Simulation summary

titanium monocarbide [Fm-3m, No. 225], vacancy-assisted Bi migration, Ti-substitutional, in a pair with V_Ti, rich limits at Δμ_i = 0 or zero vacancy formation energy, whichever is reached first, without other compounds / DFT-r2SCAN (remark: this method missed its lab check; a lower path may be missing; diffusion in real samples may be far faster) / activation energy for diffusion including vacancy formation in the titanium-rich limit: 7.56 eV / activation energy for diffusion including vacancy formation in the carbon-rich limit: 6.76 eV
Ti [P63/mmc], Be migration by the vacancy mechanism, on Ti's site, paired with a vacancy of Ti / DFT-r2SCAN (remark: this method missed its lab check on differences between solutes) / diffusion activation energy at the equilibrium vacancy concentration: 3.37 eV / activation energy of diffusion at a fixed vacancy concentration: 1.03 eV
ZrN [Fm-3m], Ir migration by the vacancy mechanism, on Zr's site, paired with a vacancy of Zr, rich limits set by the pure elements or spontaneous vacancies, ignoring other compounds / DFT-r2SCAN (remark: this method missed its lab check; diffusion in real samples may be far faster) / activation energy for diffusion including vacancy formation in the zirconium-rich limit: 4.73 eV / activation energy for diffusion including vacancy formation in the nitrogen-rich limit: 2.52 eV
TaN [P-6m2], Ir migration by the vacancy mechanism, on N's site, paired with a vacancy of N, rich limits set by the pure elements or spontaneous vacancies, ignoring other compounds / optB86b-vdW on r2SCAN geometries (remark: the same calculation in r2SCAN missed its lab check; diffusion in real samples may be far faster) / activation energy for diffusion including vacancy formation in the tantalum-rich limit: 4.87 eV / activation energy for diffusion including vacancy formation in the nitrogen-rich limit: 7.54 eV